We ran hybrid DFT (HSE06) on As on Si's site in alpha-quartz SiO2 in P3221 (charge 0, spin 1/2, about C2 symmetry, nucleus: As with 4 O at 1.74 to 1.82 Å, part of the defect and with the most spin) (remark: this charge is never the stable one; the isotropic part lacks core polarization; in a test radical the isotropic part was over 25% off the all-electron value) and found that its ⁷⁵As A-tensor principal value closest to zero is 3978 MHz, its ⁷⁵As A-tensor principal value (second largest in magnitude) is 4024 MHz and its ⁷⁵As hyperfine principal component A_zz (largest in magnitude) is 4261 MHz. We ran r2SCAN+rVV10 on the reaction Si-N + HF → Si-F + H-N of one molecule with one Si-N bond in vitreous Si4O5N2 (one bond selected for low E_TS, r = 1.62 Å, θ(Si–N–Si) = 142°, nearest neighbors of attacked Si: 3 N and 1 O, of leaving N: 2 Si) (remark: not checked against measurements; a learned potential made the glass) and found that its energy of the pre-reaction complex relative to the gas-phase molecule and the bare glass is -0.58 eV. When Hf(MeCp)2Me(OMe) adsorbed on Ru(0001), with a full layer of H in fcc hollows (molecular adsorbate, areal density 0.63 nm⁻²) is calculated with rev-vdW-DF2 (remark: not checked against measurements), the adsorption energy (negative if bound) is -0.71 eV. When cleavage of CH3NH* into CH3* and NH* on IrSi(011) terminated by Si (axis convention b < a < c) is calculated with r2SCAN+rVV10//rev-vdW-DF2 (remark: the same calculation in rev-vdW-DF2 missed its lab check), the E_a from the adsorbed reactant is 2.87 eV. We ran DD-PBE0 on HSE06 geometries on the point defect Fe_i in zinc-blende Si0.5Ge0.5 (an ordered alloy, charge 0, spin 1, about Td symmetry, nucleus: Si with 4 Ge at 2.39 to 2.40 Å, 4.61 Å from the atom with the most spin, mean of 12 alike) and found that its atomic spin population (Voronoi partitioning) is 0.003 electrons. When Si on Y's site next to a vacancy of Y in cubic Y2O3 in Ia-3 (charge -2, C1 symmetry) is calculated with RPBE at r2SCAN's lattice, the interatomic distance d_Si–O from the defect Si, averaged over 4 adjacent O atoms is 1.690 Å. We ran ωB97M-V//ωB97X-D3(BJ) on the SeCl⁻ + CF3 channel of dissociative attachment to Se(CF3)Cl in the gas phase (remark: not checked against measurements) and found that its thermochemical threshold at 0 K is 0.15 eV. When the point defect In_Al in zinc-blende aluminum phosphide (charge-neutral) is calculated with PBEsol (partly with r2SCAN force constants) + T-matrix and Boltzmann transport (remark: the same calculation in r2SCAN missed its lab check), the lattice thermal conductivity at room temperature for a defect concentration of 1 × 10¹⁷ cm⁻³ is 82.1 W/(m K), the phononic thermal conductivity at room temperature with 1 × 10¹⁸ defects per cubic centimeter is 78.1 W/(m K), the κ_L at room temperature with 1 × 10¹⁹ defects/cm³ is 64.3 W/(m K), the k_ph (300 K, defect conc. 1e20 cm⁻³) is 39.8 W/(m K) and the 300 K lattice thermal conductivity at a defect density of 1E21 cm-3 is 15.1 W/(m K). We ran CCSD(T)//ωB97X-D3(BJ) on the SiH2Cl + H⁻ channel of DEA to gaseous SiH3Cl (remark: not checked against measurements) and found that its thermochemical threshold at 0 K is 3.18 eV. When the reaction Co(iPr-dad)2(g) + 2 SiH2Cl2(g) → CoSi2(s) + 2 CH3CH(CH3)NCCHNC(CH3)CH3(g) + 2 H2(g) + 4 HCl(g) (iPr-dad: 1,4-diisopropyl-1,4-diazabutadiene) is calculated with rev-vdW-DF2 (remark: this method missed its lab check, putting depositions too far uphill), the ΔE_el for the reaction is 5.05 eV, the ΔG_rxn (200 °C, each gas at 1 bar) is 0.93 eV, the ΔG_rxn (300 °C, each gas at 1 bar) is 0.19 eV and the ΔG_rxn (400 °C, each gas at 1 bar) is -0.55 eV. We ran rev-vdW-DF2//r2SCAN+rVV10 on the reaction BH2* → BH* + H* (decomposition of an adsorbed fragment; the group's H moves to a surface Si atom that is three or more bonds from its site, and its B atom bonds to a surface Si atom that is two bonds from its site) at the two atoms of one dimer (Si-BH2 and Si-H) on otherwise bare Si(001)-(2×1) strained +1.5% in plane (2.44 nm² surface cell) (remark: not checked against measurements; a bare dimer is flat rather than buckled in some state; on this stretched face a flat dimer may be lower; the surface rearranged as it relaxed) and found that its ΔE_rxn, product at the best site found is -0.71 eV. We ran ωB97X-D3(BJ) on gaseous WF2(OH)⁻ (triplet, anion of: difluoro(hydroxo)tungsten) and found that its tungsten–fluorine distance (centre to ligand) is 1.918 Å, its interatomic distance d(W-O) is 1.921 Å, its ∠F–W–F is 121 degrees and its F–W–O interatomic angle is 120 degrees. We ran r2SCAN-D4/SMD//B3LYP-D4 on the aqueous oxidation of the Ge-Si bond of GeH2(SiH3)-SiH3 (a cluster model of SiGe) by HO2⁻ (1 further explicit water, etchant at 1 mol/L, multistep oxidation) (remark: this method missed its lab check; with so few waters the separated reactants lie too high, so the etchant seems too reactive) and found that its reactant-complex free energy at 25 °C, referenced to the free reactants is 25.8 kJ mol⁻¹, its ΔG_TS1 relative to the sum of the isolated reactants (Si–O bond making, T = 25 °C) is 28.6 kJ mol⁻¹, its Gibbs energy change on forming the intermediate (bond not yet broken) from the isolated reactants at 25 °C is -4.4 kJ mol⁻¹, its Gibbs energy of the second transition state relative to the separated reactants (Ge-O forms, Ge-Si breaks and O-O breaks, 25 °C) is -2.5 kJ/mol and its Gibbs energy ΔG of the post-reactive complex relative to the reactants at infinite separation (25 °C) is -414.5 kJ mol⁻¹. We ran r2SCAN-D4//ωB97X-D3(BJ) on the gas-phase dissociative electron attachment e⁻ + SnFCl → SnF⁻ + Cl (remark: not checked against measurements) and found that its thermochemical threshold at 0 K is 2.87 eV. When t-HfO2 (P42/nmc) (in-plane cell vectors of the polar phase's (001) plane scaled by -2% biaxial strain, own orientation of lowest energy) is calculated with DFT (r2SCAN) (remark: the same calculation in r2SCAN+rVV10 missed its lab check; functionals disagree widely), the one third of the trace of the static dielectric tensor at fixed strain is 110.6, the out-of-plane static dielectric constant at fixed strain, with the fourfold axis along the film normal is 16.4, the lowest principal static dielectric constant at constant strain is 16.4, the intermediate principal static dielectric constant at constant strain is 116.6 and the highest principal static relative permittivity at constant strain is 198.8. When a Si dangling bond (backed by three Si, a centre of the Pb family) near the interface of Si(001)/Si4O5N2 system (0.9 Å into the Si from interface 1, total charge +1, reaction: Si-H → bare Si + H in a nearby bond) is calculated with hybrid DFT (HSE06) (remark: one path at one site in one model; the products have a lower arrangement; this method missed its lab check), the energy of the final state relative to the neutral passivated site alone and a hole at the valence edge of Si is 1.67 eV. We ran LAK on r2SCAN geometries on an O atom (bonded to 2 In, 1 Ga and 1 Zn at 2.00 to 2.13 Å) in a-InGaZnO (In:Ga:Zn = 4:1:1) (sample 4, generated by quenching, no defect introduced) (remark: such values missed their lab check; a learned potential made the glass) and found that its ¹⁷O quadrupolar coupling constant C_Q is -1.61 MHz. When ion-pair production in the gas phase (e + AlH(NH3) → Al(NH3)⁺ + H⁻ + e) is calculated with PBE0-D3(BJ)//ωB97X-D3(BJ) (remark: not checked against measurements), the thermochemical threshold at 0 K is 7.37 eV. When an O atom (bonded to 2 Ga and 1 Zn; 2.77 Å from the defect) at an O vacancy holding one H (charge -1; as H on metal; the missing O was bonded to 1 Ga and 3 Zn; nearest metals Ga at 1.7 Å, Zn at 1.8 Å, Zn at 2.1 Å, Ga at 3.7 Å and In at 3.7 Å) in InGaZnO4 (amorphous, low density, 4.75 g/cm³) is calculated with LAK on r2SCAN geometries (remark: such values missed their lab check; a learned potential made the glass; it may ionize in a larger cell; metals trap two of the electrons, and in HSE06 such forms are almost never as stable as charge +1), the ¹⁷O quadrupolar coupling constant C_Q is -4.64 MHz. We ran DFT (r2SCAN) on an In atom (bonded to 4 O at 2.04 to 2.18 Å) in a-InGaZnO (In:Ga:Zn = 5:1:6) (sample 3, generated by quenching, no defect introduced) (remark: such values missed their lab check, which had only other elements; a learned potential made the glass) and found that its C_Q(¹¹⁵In) is 342 MHz and its quadrupole asymmetry parameter η is 0.09. When an O atom (bonded to 4 Ga; 3.10 Å from the defect) at interstitial H (charge +1; as a hydroxyl; nearest metals Ga at 2.3 Å, Ga at 2.4 Å, Zn at 2.4 Å, Ga at 2.7 Å and Ga at 2.8 Å) in amorphous Ga-Zn oxide (Ga:Zn = 5:1) is calculated with DFT (r2SCAN) (remark: such values missed their lab check; a learned potential made the glass), the ¹⁷O quadrupolar coupling constant C_Q is 2.62 MHz and the quadrupole asymmetry parameter η is 0.69. When self-trapped holes (a peroxide at charge +2) in amorphous In-Ga-Zn oxide (In:Ga:Zn = 1:2:1) (on atoms within a few Å of an O site at the top of the valence band, originally bonded to Zn at 1.89 Å, Zn at 1.92 Å, Zn at 1.94 Å) is calculated with DFT (r2SCAN) (remark: a learned potential made the glass; not checked against measurements, and a related check on crystals missed; one site in one model; includes a lasting rearrangement of the glass; the holes would rather be in the valence band), the (2+/0) level's depth below the conduction band minimum is 1.81 eV and the (2+/0) level relative to the valence band maximum is -0.13 eV. When Ir3Si5 in P21/c, no. 14 is calculated with r2SCAN+rVV10//rev-vdW-DF2, the enthalpy of formation at 298 K (harmonic approximation) is -0.658 eV/atom. When GeH4 on β-Si3N4(0001) with surface coverages of 6.0 OH/nm² and 6.0 NH/nm² (molecular adsorbate, areal density 0.67 nm⁻²) is calculated with r2SCAN+rVV10 (remark: not checked against measurements; the surface is metastable, as it has a lower form), the adsorption energy (negative if bound) is -0.27 eV.